amorphous In-Ga oxide (In:Ga = 3:1), 54 In atoms, defect-free, quenched sample 8 by r²SCAN (remark: not checked against measurements; a learned potential made the glass) => initial-state In 1s core-electron binding energy (CEBE) relative to the mean of all In atoms, averaged across the 18 with bonds to 5 O 0.08 eV, initial-state In 1s core-electron binding energy (CEBE) relative to the mean of all In atoms, averaged across the 33 with bonds to 6 O -0.06 eV